formula, symmetry, system, functional, remark, electron effective mass m* [m0]
SiGe5N8, Pm, "(001) biaxial strain, ε = +0.5%", DFT-LDA, -, 0.30
WMoS4, Pm, "under biaxial strain of +2.25% in the (001) plane, other dimensions fixed", GFN1-xTB (tight binding), doubtful, 0.69